{"compound": "AgLiTaNbO6", "space_group": "R3", "system": "-2% uniaxial strain along [0001]", "method": "MACE-MPA-0 (machine-learned potential)", "strain energy [meV atom⁻¹]": 2.246, "uniaxial stress (+ tensile, − compressive) [GPa]": -3.007}
{"compound": "AlInZn2O5", "space_group": "P63/mmc, #194", "system": "+2% (0001) biaxial strain", "method": "MACE-MPA-0 (machine-learned potential)", "strain energy [meV atom⁻¹]": 6.678, "average in-plane stress (σ_xx + σ_yy)/2 (tensile > 0) [GPa]": 4.335}
{"compound": "CaCu5-type Co5La", "space_group": "P6/mmm, #191", "system": "(0001) plane strained biaxially by +1.5%, remaining dimensions unchanged", "method": "MACE-MPA-0 (machine-learned potential)", "strain energy [meV atom⁻¹]": 4.846, "average in-plane stress (σ_xx + σ_yy)/2 (tensile > 0) [GPa]": 3.445}
{"compound": "ReMo3S4Se4", "space_group": "P3m1, #156", "system": "+1% (0001) biaxial strain", "method": "PBE+D3(BJ)", "strain energy [meV atom⁻¹]": 2.000, "average in-plane stress (σ_xx + σ_yy)/2 (tensile > 0) [GPa]": 1.906}
{"compound": "Sn2SiGeSe8", "system": "sheet, under an in-plane biaxial strain of +1.2%", "method": "DFT (PBE)", "strain energy [meV atom⁻¹]": 2.958, "average in-plane stress (tensile positive) [N/m]": 0.985}
{"compound": "Ta2LiNaO6", "space_group": "R3, #146", "system": "[11-20] axis strained uniaxially by -1.5%", "method": "DFT (PBE)", "strain energy [meV atom⁻¹]": 1.673, "uniaxial stress (+ tensile, − compressive) [GPa]": -2.816}
{"compound": "ZnCdO2", "space_group": "Pmc21, #26", "system": "[001] axis strained uniaxially by +1%", "method": "DFT (LDA)", "strain energy [meV atom⁻¹]": 0.374, "uniaxial stress (+ tensile, − compressive) [GPa]": 0.913}
{"compound": "NiCo3Si4", "space_group": "R3, #146", "system": "-1.5% (0001) biaxial strain", "method": "DFT (PBE)", "remark": "doubtful", "strain energy [meV atom⁻¹]": 6.420}
{"compound": "In2Mn3Re3C2", "space_group": "P4mm, #99", "system": "(110) plane strained biaxially by +1%, remaining dimensions unchanged", "method": "DFT (PBEsol)", "remark": "not the ground state; doubtful", "strain energy [meV atom⁻¹]": 2.757}
{"compound": "fluorite CdF2", "space_group": "Fm-3m, #225", "system": "+1.6% (111) biaxial strain", "method": "PBE+D3", "strain energy [meV atom⁻¹]": 2.163, "average in-plane stress (σ_xx + σ_yy)/2 (tensile > 0) [GPa]": 1.556}
{"compound": "Ni2PdPtSi4", "space_group": "Pm, #6", "system": "+0.8% (001) biaxial strain", "method": "PET-OMat-S (machine-learned potential)", "strain energy [meV atom⁻¹]": 1.194, "average in-plane stress (σ_xx + σ_yy)/2 (tensile > 0) [GPa]": 1.733}
{"compound": "CaLiN", "space_group": "Pnma, #62", "system": "+1% (001) biaxial strain", "method": "DFT (PBEsol)", "strain energy [meV atom⁻¹]": 1.087, "average in-plane stress (σ_xx + σ_yy)/2 (tensile > 0) [GPa]": 1.439}
{"compound": "SnSi3Ge4", "space_group": "Pmm2, #25", "system": "-3% (001) biaxial strain", "method": "DFT (r2SCAN)", "strain energy [meV atom⁻¹]": 20.24, "average in-plane stress (σ_xx + σ_yy)/2 (tensile > 0) [GPa]": -4.793}
{"compound": "Nb3AsP2", "space_group": "Imm2, #44", "system": "[100] axis strained uniaxially by -2%", "method": "PET-OMat-S (machine-learned potential)", "strain energy [meV atom⁻¹]": 4.283, "uniaxial stress (+ tensile, − compressive) [GPa]": -4.068}
{"compound": "GaN", "system": "uniaxial [11-20] strain of +1%, laterally clamped", "method": "PET-OMat-S+D3(BJ) (machine-learned potential)", "strain energy [meV atom⁻¹]": 1.230, "uniaxial stress (+ tensile, − compressive) [GPa]": 3.376}
{"compound": "elpasolite LaLiCs2Cl6", "system": "+0.75% [001]/[110] shear strain", "method": "DFT (r2SCAN)", "strain energy [meV atom⁻¹]": 0.062, "tangential stress [GPa]": 0.085}